{"compound": "CrMo", "space_group": "Pm3̄m", "method": "AM05", "remark": "doubtful: it includes the strain energy of another functional's geometry", "energy of mixing from Cr and Mo in the Im-3m structure [meV/atom]": 60.92}